CdSb₂ (I4₁22), Pb_Sb, 1 of 16 replaced by HSE06 hybrid DFT (remark: doubtful: it includes the strain energy of another functional's geometry) => energy of substitution 1.11 eV
CuZnF₅ (C2/c), Cl_F (site 1 of 3), 1 of 20 replaced by DFT (PBEsol) (remark: not the ground state; doubtful) => energy of substitution 1.68 eV
AlB2-type VB2 (P6/mmm), Mo substituting for V, 1 in 8 by SCAN (remark: doubtful: it includes the strain energy of another functional's geometry) => energy of substitution 1.50 eV
CaGeP₂O₈ (C2/c), Si_Ge, 1 of 4 replaced by HSE06 hybrid DFT => energy of substitution -3.09 eV
anti-bixbyite magnesium nitride, Ge_N (site 2 of 2), 1 of 16 replaced by DFT (PBEsol) => energy of substitution 5.07 eV
Sr2InSn (P21/m), La substituting for Sr (next to 4 In and 3 Sn), 1 in 16 by HSE06 hybrid DFT => energy of substitution -0.41 eV
CdIn₂O₄ (cadmium indate) (I4₁/amd), Pd_In, 1 of 8 replaced by MACE-MPA-0 (machine-learned potential) => energy of substitution 3.48 eV
W₂Rh₉Zn (P4/mmm), Ga_Zn, 1 of 4 replaced by DFT (PBEsol) => energy of substitution -0.78 eV
Pb6S4SeTe (Cm), Br substituting for S (site 4 of 4), 1 in 12 by TPSS (remark: doubtful: it includes the strain energy of another functional's geometry) => energy of substitution -0.02 eV
RuAl₆ (Cmcm), Sb_Al (site 3 of 3), 1 of 24 replaced by vdW-DF-C09 (remark: doubtful: it includes the strain energy of another functional's geometry) => energy of substitution 1.50 eV
CaPt5Sb (P-1), In substituting for Sb, 1 in 6 by DFT (PBEsol) => energy of substitution 0.32 eV
HfFe₆Ge₄Si₂ (P6/mmm), Co_Fe, 1 of 18 replaced by DFT (PBEsol) (remark: doubtful) => energy of substitution -0.05 eV
InGa₂As₂Sb (I4̄m2), Si_Ga, 1 of 10 replaced by r²SCAN+D3(BJ) (remark: doubtful) => energy of substitution 1.16 eV
KNaRu2O6 (C2/c), Ba substituting for K, 1 in 4 by DFT (PBEsol) (remark: not the ground state; doubtful) => energy of substitution -2.34 eV
Heusler TiCo₂Al, Si_Al, 1 of 8 replaced by DFT (PBEsol) => energy of substitution -0.44 eV
HfZr₂TiSi₈ (Amm2), Ta_Zr, 1 of 8 replaced by TM (remark: doubtful: it includes the strain energy of another functional's geometry) => energy of substitution 1.15 eV
Cu₃AsTe₄ (Pmn2₁), Pb_As, 1 of 4 replaced by r2SCAN meta-GGA => energy of substitution -0.57 eV
NbVMo₃ (C2/c), Fe_Mo (next to 7 Mo, 6 Nb and 1 V), 1 of 18 replaced by DFT (PBEsol) => energy of substitution 0.64 eV
stannite Cu₂ZnSiTe₄, C_Si, 1 of 5 replaced by PET-MAD-S 1.6 (machine-learned potential) => energy of substitution 3.53 eV
Y₃CuO₆ (P1̄), Er_Y (6-fold site), 1 of 9 replaced by DFT (PBEsol) => energy of substitution 0.52 eV
akimotoite (magnesium metasilicate), Cd_Si, 1 of 8 replaced by DFT (PBEsol) => energy of substitution 9.31 eV
CuBS₂ (I4̄2d), As_B, 1 of 10 replaced by DFT (PBEsol) => energy of substitution 2.71 eV
tetragonal iron disilicide, Ir_Si, 1 of 16 replaced by optB86b-vdW (remark: doubtful: it includes the strain energy of another functional's geometry) => energy of substitution 0.55 eV
ZrSnS₂Se₂ (C2/m), Sb_Sn, 1 of 6 replaced by HSE06+D3(BJ) => energy of substitution 0.63 eV
Ca₃GaN (Pm3̄m), O_N, 1 of 7 replaced by SevenNet-l3i5 (machine-learned potential) => energy of substitution -4.00 eV
Ru3RhAl4 (P4/mmm), Sn substituting for Al (next to 4 Rh and 4 Ru), 1 in 16 by TM (remark: doubtful: it includes the strain energy of another functional's geometry) => energy of substitution 1.02 eV
Rb₄CdP₂ (R3̄m), S_P, 1 of 8 replaced by MACE-MPA-0 (machine-learned potential) => energy of substitution -1.30 eV
ScRh₃Si₇ (R3̄c), As_Si (8-fold site), 1 of 28 replaced by PET-OMat-S (machine-learned potential) => energy of substitution 0.83 eV
Si₄C₃Ge (Pmm2), N_C (site 2 of 2), 1 of 12 replaced by r2SCAN meta-GGA => energy of substitution -1.22 eV
SbAuF₆ (P1̄), O_F (site 2 of 3), 1 of 24 replaced by MS-B86bl (remark: doubtful: it includes the strain energy of another functional's geometry) => energy of substitution 2.08 eV
Pt₄In (C2/c), Cd_In, 1 of 6 replaced by r2SCAN meta-GGA => energy of substitution 0.66 eV
Ni (Fm-3m), Mg substituting for Ni, 1 in 27 by MACE-MPA-0 (machine-learned potential) => energy of substitution -0.04 eV